DFT results

With RPBE, we obtain for diffusion of the pair of substitutional Sn and a vacancy on Ni sites along the Σ3 (112)[1-10] symmetric tilt grain boundary in CsCl-type NiAl (remark: not checked against measurements) a defect formation energy at the boundary minus that of the same defect in bulk NiAl of -1.21 eV.